First-principles data

Crystal & System & Functional & Remark & ⁷¹Ga C_Q [MHz] & Quadrupolar asymmetry \\
\hline
amorphous InGaZnO4 of low density (5.24 g/cm³) & Ga atom (bonded to 4 O; 3.79 Å from the defect) at interstitial H (charge -1; as a hydroxyl; nearest metals Zn at 2.7 Å, In at 2.7 Å, Ga at 3.0 Å, Ga at 3.1 Å and In at 3.2 Å) & DFT (r2SCAN) & such values missed their lab check; a learned potential made the glass; metals trap two of the electrons, and in HSE06 such forms are almost never as stable as charge +1; includes a lasting rearrangement of the glass & 17.0 & 0.81 \\